Computed values

## the reaction Ru(C2H5)Cp(CO)2* → Ru(C2H5)(CO)2* + (Cp)* on Ru(0001) precovered with 7.5 H per nm², 1.59 nm² cell
RPBE//rev-vdW-DF2 results
remark: DFT didn't follow the whole path
forward activation barrier from the adsorbed reactant: 0.69 eV
transition-state energy relative to the gas-phase reactant: 0.65 eV

## CHC(C)O(ads) → CCO(ads) + CH(ads) on Mo(110)
optB88-vdW//rev-vdW-DF2 results
remark: the same calculation in rev-vdW-DF2 missed its lab check
forward activation barrier from the adsorbed reactant: 0.52 eV

## the reaction Mo(NH2)Br* → Mo(NH)Br* + H* on Mo/N-terminated β-Mo2N(001)
RPBE//rev-vdW-DF2 results
remark: the program warned about an electronic state
forward activation barrier from the adsorbed reactant: 1.27 eV

## the reaction BH2N(C(CH3)(NCH(CH3)2))(CH(CH3)2)* → iPr-amd* + BH2* on Co(0001), iPr-amd: N,N'-diisopropylacetamidinate
rev-vdW-DF2 results
remark: this method missed its lab check
forward activation barrier from the adsorbed reactant: 1.00 eV
transition-state energy relative to the gas-phase reactant: -1.28 eV

## CH3OH* dissociation into CH3* and OH* on Rh(111) with 6.0 preadsorbed CO per nm², cell cross-section 1.01 nm^2
optB88-vdW//rev-vdW-DF2 results
remark: the same calculation in rev-vdW-DF2 missed its lab check on clean surfaces' barriers
forward activation barrier from the adsorbed reactant: 1.69 eV
reverse Ea relative to isolated adsorbed products: 1.47 eV
transition-state energy relative to the gas-phase reactant: 0.54 eV
TS energy shift, covered minus clean surface, gas-referenced: -0.59 eV

## CH2C(O)N(ads) → CH2(ads) + NCO(ads) on Cu(111)
RPBE//rev-vdW-DF2 results
forward activation barrier from the adsorbed reactant: 0.60 eV

## decomposition of surface-bound NHNH to surface-bound NHN and hydrogen adatom on Ir(211)
rev-vdW-DF2 results
remark: this method missed its lab check
forward activation barrier from the adsorbed reactant: 1.18 eV
transition-state energy relative to the gas-phase reactant: -1.86 eV

## elementary step CH3NH* → CH3N* + H* on the Si-terminated (011) surface of MnP-type RhSi (axes b < a < c)
RPBE//rev-vdW-DF2 results
forward activation barrier from the adsorbed reactant: 1.89 eV

## CHNH(a) → CH(a) + NH(a), CoAl(110), Al/Co termination
optB88-vdW//rev-vdW-DF2 results
remark: the same calculation in rev-vdW-DF2 missed its lab check
forward activation barrier from the adsorbed reactant: 0.90 eV

## CHCHCCC(a) → CHCHC(a) + C2(a), NiSi(111), Ni/Si termination
optB88-vdW//rev-vdW-DF2 results
remark: the same calculation in rev-vdW-DF2 missed its lab check; the surface itself rearranges
forward activation barrier from the adsorbed reactant: 1.73 eV

## dissociation of adsorbed Ti(NH3)Cl2 into adsorbed Ti(NH3)Cl and Cl on the N/Ti-terminated TiN(100) surface
optB88-vdW//rev-vdW-DF2 results
remark: the same calculation in rev-vdW-DF2 missed its lab check; the top lies below the separated reactants or products
forward activation barrier from the adsorbed reactant: 1.08 eV

## reaction chain-C6* → 2 CCC* on Al-terminated γ-TiAl(110), chain-C6: a chain of bare carbon atoms
optB88-vdW//rev-vdW-DF2 results
remark: the same calculation in rev-vdW-DF2 missed its lab check
forward activation barrier from the adsorbed reactant: 1.36 eV